DFT results

PET-OMat-S+D3(BJ) (machine-learned potential) gives ordered Cd0.5Zn0.5O [No. 156] an elastic stiffness constant C44 of 18.78 GPa, a Poisson's ratio ν_H in the Hill approximation of 0.395, a longitudinal wave velocity of the polycrystalline aggregate of 4.836 km/s, a transverse wave speed c_T in a polycrystalline solid of 2.015 km/s and an elastic Debye temperature θ_D of 279.7 K. BLYP predicts that Na [Im-3m] has an elastic stiffness constant C44 of 6.44 GPa and a Poisson's ratio ν_H in the Hill approximation of 0.315. Experimentally, Na (Im-3m) has a C44 of 4.19 GPa (single crystal, 299 K, adiabatic) and a Poisson's ratio of 0.34 (bcc, 298 K, annealed). PET-OMat-S (machine-learned potential) predicts that W2NbCN2 [No. 156] has an elastic stiffness constant C44 of 10.75 GPa and a Poisson's ratio ν_H in the Hill approximation of 0.440. Stillinger-Weber (force field) gives HgCdSTe [R3m] an elastic stiffness constant C44 of 21.16 GPa. PET-OMat-S (machine-learned potential) predicts that ordered InP0.5As0.5 [No. 160] has an elastic stiffness constant C44 of 25.22 GPa, a Poisson's ratio ν_H in the Hill approximation of 0.271, a hardness (Vickers, empirical estimate) of 4.300 GPa, a longitudinal wave velocity of the polycrystalline aggregate of 4.272 km/s, a transverse wave speed c_T in a polycrystalline solid of 2.394 km/s and an elastic Debye temperature θ_D of 261.1 K. PET-OMat-S (machine-learned potential) predicts that Sn2AlLiP4 [No. 82] has an elastic stiffness constant C44 of 38.57 GPa. revPBE+D3(BJ) gives BAlSb2 [No. 115] an elastic stiffness constant C44 of 54.35 GPa, a Poisson's ratio ν_H in the Hill approximation of 0.243, a hardness (Vickers, empirical estimate) of 6.964 GPa, a longitudinal wave velocity of the polycrystalline aggregate of 5.152 km/s, a transverse wave speed c_T in a polycrystalline solid of 3.003 km/s and an elastic Debye temperature θ_D of 349.6 K. GGA-PBEsol predicts that cubic molybdenum monocarbide (at 3 gigapascals) has an elastic stiffness constant C44 of 123.5 GPa, a Poisson's ratio ν_H in the Hill approximation of 0.296, a longitudinal wave velocity of the polycrystalline aggregate of 8.239 km/s, a transverse wave speed c_T in a polycrystalline solid of 4.433 km/s and an elastic Debye temperature θ_D of 682.5 K. As measured, MoC (hexagonal) at ambient pressure has a Poisson's ratio of 0.204. As measured, MoC (phase not stated) at ambient pressure has a Debye temperature of 620 K. PET-MAD-S 1.6 (machine-learned potential) gives Sn4S4SeTe3 [No. 160] an elastic stiffness constant C44 of 16.48 GPa, a Poisson's ratio ν_H in the Hill approximation of 0.309, a longitudinal wave velocity of the polycrystalline aggregate of 3.382 km/s, a transverse wave speed c_T in a polycrystalline solid of 1.776 km/s and an elastic Debye temperature θ_D of 194.3 K. LDA predicts that AlTlSb2 [No. 115] (remark: doubtful) has an elastic stiffness constant C44 of 27.51 GPa, a Poisson's ratio ν_H in the Hill approximation of 0.323, a longitudinal wave velocity of the polycrystalline aggregate of 3.429 km/s, a transverse wave speed c_T in a polycrystalline solid of 1.755 km/s and an elastic Debye temperature θ_D of 183.9 K. LDA predicts that fcc copper has an elastic stiffness constant C44 of 100.2 GPa. In experiments on it, the C44 is 75.3 GPa (fcc, single crystal, 298 K). MACE-MPA-0 (machine-learned potential) gives FeAl3Co4 [No. 123] an elastic stiffness constant C44 of 137.2 GPa.